We ran r2SCAN on BaMgAg (P4/nmm, No. 129) and found that its lattice constant a is 4.715 Å and its lattice constant c is 8.630 Å. We ran TASK on Cr substituting for Hg (CrHg) in cinnabar (HgS) (site fraction 1/12) and found that its net spin moment of the cell is 4 μB and its largest spin moment on one atom is 3.541 μB.